Calculated properties

Crystal & Symmetry & Functional & Result \\
\hline
NdS$_{2}$ & P2$_{1}$/c, #14 & DFT (r2SCAN) & Nd RMS displacement per axis at 298 K 0.082 Å; S RMS displacement per axis at 298 K 0.089 Å \\
CeSe2Br2 & C2/m, monoclinic & r²SCAN+rVV10 & Ce RMS displacement per axis at 298 K 0.128 Å; Se RMS displacement per axis at 298 K 0.165 Å; Br RMS displacement per axis at 298 K 0.156 Å \\
CdI2-type VCl$_{2}$ & - & r²SCAN+U+rVV10 & V RMS displacement per axis at 298 K 0.103 Å; Cl RMS displacement per axis at 298 K 0.109 Å \\
α-Cu$_{2}$As$_{2}$O$_{7}$ & - & DFT (r2SCAN) & Cu RMS displacement per axis at 298 K 0.096 Å; As RMS displacement per axis at 298 K 0.081 Å; O RMS displacement per axis at 298 K 0.122 Å \\
ScCrS$_{3}$ & R$\bar{3}$, #148 & DFT (r2SCAN) & Sc RMS displacement per axis at 298 K 0.082 Å; Cr RMS displacement per axis at 298 K 0.073 Å; S RMS displacement per axis at 298 K 0.083 Å \\
Ca6MoO8 & I4/mmm & r²SCAN+U & Ca RMS displacement per axis at 298 K 0.074 Å; Mo RMS displacement per axis at 298 K 0.057 Å; O RMS displacement per axis at 298 K 0.075 Å \\
CsAu$_{3}$Se$_{2}$ & P$\bar{3}$m1, #164 & r²SCAN+rVV10 & Cs RMS displacement per axis at 298 K 0.192 Å; Au RMS displacement per axis at 298 K 0.183 Å; Se RMS displacement per axis at 298 K 0.178 Å \\
TlCr3S5 & C2/m & DFT (r2SCAN) & Tl RMS displacement per axis at 298 K 0.185 Å; Cr RMS displacement per axis at 298 K 0.077 Å; S RMS displacement per axis at 298 K 0.082 Å \\
Zr$_{3}$NiO & Cmcm, #63 & DFT (r2SCAN) & Zr RMS displacement per axis at 298 K 0.068 Å; Ni RMS displacement per axis at 298 K 0.093 Å; O RMS displacement per axis at 298 K 0.074 Å \\
K$_{2}$Na$_{3}$P$_{3}$O$_{10}$ & C2/c, #15 & DFT (r2SCAN) & K RMS displacement per axis at 298 K 0.137 Å; Na RMS displacement per axis at 298 K 0.128 Å; P RMS displacement per axis at 298 K 0.093 Å; O RMS displacement per axis at 298 K 0.120 Å \\
ErNiGa$_{2}$ & Cmcm, #63 & DFT (r2SCAN) & Er RMS displacement per axis at 298 K 0.078 Å; Ni RMS displacement per axis at 298 K 0.079 Å; Ga RMS displacement per axis at 298 K 0.083 Å \\
SrNi$_{2}$Fe(PO$_{4}$)$_{3}$ & Imma, #74 & r²SCAN+U & Sr RMS displacement per axis at 298 K 0.089 Å; Ni RMS displacement per axis at 298 K 0.070 Å; Fe RMS displacement per axis at 298 K 0.064 Å; P RMS displacement per axis at 298 K 0.062 Å; O RMS displacement per axis at 298 K 0.080 Å \\
arsenopyrite-type RhP$_{2}$ & - & DFT (r2SCAN) & Rh RMS displacement per axis at 298 K 0.050 Å; P RMS displacement per axis at 298 K 0.059 Å \\
Na$_{3}$InCl$_{6}$ & P$\bar{3}$1c, #163 & r²SCAN+rVV10 & Na RMS displacement per axis at 298 K 0.167 Å; In RMS displacement per axis at 298 K 0.137 Å; Cl RMS displacement per axis at 298 K 0.162 Å \\
LaHfSbO$_{6}$ & P312, #149 & DFT (r2SCAN) & La RMS displacement per axis at 298 K 0.081 Å; Hf RMS displacement per axis at 298 K 0.070 Å; Sb RMS displacement per axis at 298 K 0.064 Å; O RMS displacement per axis at 298 K 0.087 Å \\
I-Cu$_{2}$MoS$_{4}$ & I$\bar{4}$2m, #121 & r²SCAN+rVV10 & Cu RMS displacement per axis at 298 K 0.122 Å; Mo RMS displacement per axis at 298 K 0.090 Å; S RMS displacement per axis at 298 K 0.114 Å \\
Zr$_{4}$Fe$_{2}$N & Fd$\bar{3}$m, #227 & DFT (r2SCAN) & Zr RMS displacement per axis at 298 K 0.072 Å; Fe RMS displacement per axis at 298 K 0.097 Å; N RMS displacement per axis at 298 K 0.069 Å \\
CuAuSe$_{2}$S$_{2}$ & P2$_{1}$/m, #11 & DFT (r2SCAN) & Cu RMS displacement per axis at 298 K 0.121 Å; Au RMS displacement per axis at 298 K 0.092 Å; Se RMS displacement per axis at 298 K 0.103 Å; S RMS displacement per axis at 298 K 0.103 Å \\
Pd$_{7}$Se$_{2}$ & P2$_{1}$/c, #14 & DFT (r2SCAN) & Pd RMS displacement per axis at 298 K 0.103 Å; Se RMS displacement per axis at 298 K 0.101 Å \\
YZn$_{3}$N$_{3}$ & P6$_{3}$/mmc, #194 & DFT (r2SCAN) & Y RMS displacement per axis at 298 K 0.063 Å; Zn RMS displacement per axis at 298 K 0.084 Å; N RMS displacement per axis at 298 K 0.070 Å \\
ThAg$_{2}$P$_{2}$ & P$\bar{3}$m1, #164 & DFT (r2SCAN) & Th RMS displacement per axis at 298 K 0.073 Å; Ag RMS displacement per axis at 298 K 0.112 Å; P RMS displacement per axis at 298 K 0.080 Å \\
Ba$_{3}$Al$_{2}$F$_{12}$ & Pnnm, #58 & DFT (r2SCAN) & Ba RMS displacement per axis at 298 K 0.094 Å; Al RMS displacement per axis at 298 K 0.080 Å; F RMS displacement per axis at 298 K 0.117 Å \\
BaIrSbO$_{6}$ & P312, #149 & DFT (r2SCAN) & Ba RMS displacement per axis at 298 K 0.097 Å; Ir RMS displacement per axis at 298 K 0.070 Å; Sb RMS displacement per axis at 298 K 0.073 Å; O RMS displacement per axis at 298 K 0.096 Å \\
CsTiF4 & P4/nmm & r²SCAN+U & Cs RMS displacement per axis at 298 K 0.145 Å; Ti RMS displacement per axis at 298 K 0.087 Å; F RMS displacement per axis at 298 K 0.146 Å \\